Within PBEsol, Fe1 Sb1 Y3 (No. 221) is found to have a volume of 25 Å³ per atom. A-type Gd₂O₃ (+3.38% [11̄00]/[0001] shear strain) was studied in DD-r2SCANH, where its magnetic moment equals 2.8 μB per atom. PbSi3O8 (P2/m) was studied in PBEsol, where its volume equals 9 Å³ per atom. Al3 As1 In1 P2 Sb1 (No. 38) was studied in MS0, where its hole mass (harmonic mean over directions) equals 0.214 m_e. Al3 Ga2 In1 P6 (No. 156) was studied in GFN1-xTB (tight binding) (remark: without LO-TO splitting), where its highest zone-center phonon equals 399 cm⁻¹. O3 Pb1 W1 (No. 221) was studied in PET-MAD-S 1.6 (machine-learned potential), where its lowest optical phonon at the zone centre (negative if imaginary) equals 52.08 cm⁻¹. Mo1 N1 Ti1 (No. 31) was studied in HISS, where its volume equals 12 Å³ per atom. Within HSEsol, Si2 Ta3 Ti1 (No. 42) (biaxial ε_∥ = +1.5%, (001) plane) is found to have a computed band gap of 0.0 eV. Within r2SCAN, Al1 Ga2 In1 P4 (No. 111) (biaxial ε_∥ = +0.5%, (001) plane) is found to have a lattice constant a of 5.589 Å, a lattice constant c of 5.554 Å, a density of 3.877 g/cm³, a mean distance to the nearest neighbour of 2.399 Å, a shortest distance from In to its first shell of neighbours of 2.516 Å and a longest distance from In to its first shell of neighbours of 2.516 Å. Within TM, Al1 N2 Ru1 Ti4 (No. 187) is found to have a computed band gap of 0.0 eV. C4 Nb1 Ta1 W2 (No. 47) was studied in r2SCAN+SOC, where its volume equals 11 Å³ per atom. InGa3PSb3 (P3m1) (-3% uniaxial strain along [1-100], other dimensions held) was studied in PET-OMAD-S (machine-learned potential) (remark: without LO-TO splitting), where its highest zone-center phonon equals 312 cm⁻¹. Within PBEsol+SOC, Al1 Co2 Ge1 (No. 123) (in the Co₂AlSi lattice) is found to have a density of states within about 0.2 eV of the Fermi level of 0.429 states/eV per atom, a largest spin moment on one atom of 0.574 μB and a largest orbital moment on one atom, in size of 0.018 μB. Ga4 La1 Sc1 (No. 191) was studied in r2SCAN, where its density of states within about 0.2 eV of the Fermi level equals 0.577 states/eV per atom, its Drude plasma energy (mean over directions) equals 4.131 eV, its Drude plasma energy (in the basal plane) equals 4.230 eV, its Drude plasma energy (along c) equals 3.925 eV, its resistivity times mean free path, ρλ (mean over directions) equals 14.81 10⁻¹⁶ Ω m² and its resistivity times mean free path, ρλ (in the basal plane) equals 15.11 10⁻¹⁶ Ω m². GaAl3As3Bi (R3m) was studied in PET-OMAD-S (machine-learned potential) (remark: without LO-TO splitting), where its highest zone-center phonon equals 349 cm⁻¹. Mg2 N2 O1 S1 Sc2 (No. 139) was studied in HSE06, where its electron effective mass equals 0.33 electron masses.